First-principles data

HSE06 predicts that the strontium calcium tin oxide Sr5CaSn2O2 (space group I4/mmm) has an energy of mixing from Ca3SnO and Sr3SnO in the Pm-3m structure of 11.91 meV/atom.